Calculated properties

crystal; space group; system; functional; remark; ΔEf [eV]
pyrite-type PdSe2; -; neutral Pd-site vacancy, 24-atom simulation cell, Pd-rich chemical potentials; MACE-MPA-0 (machine-learned potential); -; 0.68
Si1 Ta2; Fm-3m; neutral Si-site vacancy, 24-atom simulation cell, Si-rich chemical potentials; PET-OMAD-S (machine-learned potential); -; 2.40
alpha-LiAlO2; -; neutral O-site vacancy, biaxially strained by -0.75% in the (0001) plane ({111} in cubic notation), cell of 28 atoms, elemental reference states; SevenNet-0 (machine-learned potential); -; 7.97
ZrPtGe2; Pmn21; neutral Pt-on-Ge antisite (9-fold site), 32-atom cell, from the pure elements; PET-OMAD-S (machine-learned potential); -; -0.08
AlB2-type NbB2; P6/mmm; neutral Nb-site vacancy, 24-atom simulation cell, Nb-rich chemical potentials; SCAN; doubtful: it includes the strain energy of another functional's geometry; 1.75
Al4 Cu1; Immm; neutral Al-site vacancy (next to 8 Al and 4 Cu), 35-atom simulation cell, Al-rich chemical potentials; PET-OMAD-S (machine-learned potential); -; 0.49
O8 Ti1 Zr3; I-42m; neutral Ti interstitial, 24-site supercell, all Δμ = 0 relative to the elemental phases; PBEsol; -; 0.91
Bi2 Sb2 Se1 Te5; -; neutral Te-site vacancy (next to 2 Bi and 1 Sb) in a sheet, 20-site supercell, all Δμ = 0 relative to the elemental phases; LDA; doubtful: it includes the strain energy of another functional's geometry; 1.24
Al1 H4 Li1; Cmm2; neutral Al-site vacancy, biaxially strained by +0.75% in the (110) plane, supercell of 48 atoms, pure-element chemical potentials; PBEsol; -; 6.33
Mg1 O4 Sn3; I4mm; neutral O-site vacancy, 32-site supercell, all Δμ = 0 relative to the elemental phases; r2SCAN+D3(BJ); -; 4.82
Bi1 Sb1 Se1 Te2; -; neutral Te-site vacancy (site 4 of 4) in a sheet, 20-site supercell, all Δμ = 0 relative to the elemental phases; PBEsol+D3(BJ); doubtful: it includes the strain energy of another functional's geometry; 1.32
Al2 Ga1 N6 Sc3; R3; neutral Ga-on-Sc antisite defect, 24-site supercell, all Δμ = 0 relative to the elemental phases; r2SCAN; -; 2.40
W2Si3Ge; Amm2; neutral Si-on-W antisite (next to 2 Ge and 8 Si), 36-atom cell, from the pure elements; MACE-MPA-0 (machine-learned potential); -; 3.73
Nb1 Te4 W1; P-6m2; neutral Te-site vacancy (next to 3 Nb), 24-site supercell, all Δμ = 0 relative to the elemental phases; MACE-MPA-0 (machine-learned potential); doubtful: it includes the strain energy of another functional's geometry; 2.39
CuAu-type NaBi; -; neutral Bi interstitial, 32-atom simulation cell, Bi-rich chemical potentials; PBE; -; 1.90
Ca1 Pb1 Te2; P4/mmm; neutral Pb-on-Ca antisite defect, 32-site supercell, all Δμ = 0 relative to the elemental phases; MACE-MPA-0 (machine-learned potential); -; 2.53